Calculated properties

[HSE06-D3//r2SCAN+rVV10] HCOOH adsorbed on the clean anatase TiO2(101) surface, coverage 0.86 per nm², intact: E_slab+ads − E_slab − E_ads,free = -1.22 eV
[HSE06-D3//r2SCAN+rVV10] ZnMe2 adsorbed on hydroxylated α-Al2O3(0001), with 15.3 bridging OH per nm², coverage 0.73 per nm², intact (remark: not checked against measurements): E_slab+ads − E_slab − E_ads,free = -0.84 eV
[transition-state theory on r2SCAN+rVV10] amorphous SiO2 surface bearing 4.1 OH groups per nm², reaction O-[C3H9Si]* + AlCl3 → O-AlCl2* + [C3H9Si]Cl at a full inhibitor layer of (dimethylamino)trimethylsilane (bound by SiMe3(NMe2) + H* → SiC3H9* + C2H7N; 2.8 per nm²), 1.45 nm² cell, gas at 10 Pa (remark: not checked against measurements; one patch of a glass that a learned potential made; the slab has a lower form; with estimated vibrations): Arrhenius Ea of the reaction from the adsorbed state at 250 °C = 1.17 eV, log10 of the prefactor of the reaction from the adsorbed state in s⁻¹ at 250 °C = 12.7, log10 of the rate constant from the adsorbed state in s⁻¹ at 250 °C = 1.4, log10 of the rate constant of the reverse reaction in s⁻¹ at 250 °C = 6.0, log10 γ (γ = reaction probability per collision) at 250 °C = -8.2
[r2SCAN+rVV10//rev-vdW-DF2] Sc4C3 (space group I-43d) (remark: not checked against measurements; counts from a magnetic state of an element, which rev-vdW-DF2 finds nonmagnetic): enthalpy of formation at 298 K (harmonic approximation) = -0.704 eV per atom
[r2SCAN+rVV10] (10-10) slab in vacuum with 6 cation layers cleaved from bulk wurtzite GaN (space group P6_3mc), 2×1 cell, with 3 HF taken up on each face per 33 Å² cell (remark: not checked against measurements): average cation–F bond length for surface F coordinated to 1 cation = 1.79 Å, average Bader charge of surface F bonded to 1 cation = -0.74 e, mean net charge (Bader) on surface FH with no bonded cation neighbours = -0.01 e, ⟨dM–N⟩ for surface μ_4-N = 1.94 Å, average q_Bader of surface N bound to 4 cations = -1.62 e, mean cation–NH bond distance for 3-fold coordinated NH at the surface = 1.94 Å
[scalar-relativistic CCSD(T)] isolated neutral F–Cu atom pair, lowest electronic state found, head-on collision, by centre-of-mass energy (remark: not checked against measurements): r_min at 1000 eV = 0.3985 Å, r_min at 3000 eV = 0.2561 Å
[r2SCAN-D4//PBE0-D3(BJ)] the gas-phase reaction GaH3(NH2Me) → GaH3 + MeNH2 (remark: this method missed its lab check): BDE at 298 K = 103.5 kJ mol⁻¹
[optB88-vdW//rev-vdW-DF2] CHCCC adsorbed on Mo(321) (remark: the same calculation in rev-vdW-DF2 missed its lab check): E_f (vs. CH4(g), H2(g)) = 3.81 eV